Simulation summary

formula & case & method & remark & result \\
\hline
dehydrated amorphous SiO$_2$ with strained, exposed Si sites and 1.4 free OH/nm² & C atom (bonded to 3 H and Si; C-Si 1.84 Å) of intact adsorbed SiMe2(NMe2)2, adsorbate coverage of 0.69 per nm² & r2SCAN on r2SCAN+rVV10 geometries & one small patch, and a learned potential made the glass; the surface is metastable, as it has a lower form & ground-state Bader charge of C -0.82 e; Bader charge on C in the core-hole state, including the charge of the hole -1.46 e; increase in the adsorbate's Bader electron population with the core hole (an overestimate of the charge transfer) 0.07 \\
dimerized Si(100) (2×1) fully covered by OH/H pairs, one per dimer, with the OH groups in line along one side of the row & C atom (in C4F5; bonded to 2 F and C; 1.1 Å above the adsorbate-free surface's top heavy atom) of reacted hexafluorobutadiene (split into C4F5 (on Si) and F (on Si)), adsorbate coverage of 0.85 per nm² & r2SCAN on r2SCAN+rVV10 geometries & other products may be lower; less sure, as electrons probably drifted into a level that the hole pulls down & Bader charge on C in the core-hole state, including the charge of the hole 0.24 e; increase in the adsorbate's Bader electron population with the core hole (an overestimate of the charge transfer) 0.35 \\